Formula	Symmetry	Theory	Absorptive part of the interband relative permittivity at 0.5 eV	Absorptive part of the interband relative permittivity at 0.75 eV	Absorptive part of the interband relative permittivity at 1 eV	Absorptive part of the interband relative permittivity at 1.25 eV	Absorptive part of the interband relative permittivity at 1.5 eV	Absorptive part of the interband relative permittivity at 2 eV
tetragonal LaNiPdSn<sub>2</sub>	P4/nmm	r2SCAN	53	33	25	19	14	13